{"formula": "Ba2H2O2BrCl", "sg": "P3m1", "case": "1 + 1 superlattice", "xc": "HSE06+BSE", "n(589 nm) with excitonic effects": 1.850}
{"formula": "monoclinic MgZnPN3", "sg": "Cm, monoclinic", "case": "superlattice with 1/1 periodicity", "xc": "HSE06+BSE", "n(589 nm) with excitonic effects": 2.245}
{"formula": "tetragonal ZrSnO4", "sg": "P-421m, tetragonal", "case": "superlattice with 2/2 periodicity", "xc": "HSE06+BSE", "n(589 nm) with excitonic effects": 2.100}
{"formula": "trigonal ordered Mg0.5Zn0.5O", "sg": "P3m1, trigonal", "case": "superlattice with 2/2 periodicity", "xc": "HSE06+BSE", "n(589 nm) with excitonic effects": 1.967}